With LDA, we obtain for Bi2InTl [No. 123] a mean density of states in a window of roughly ±0.2 eV centred on EF of 0.488 states/eV per atom.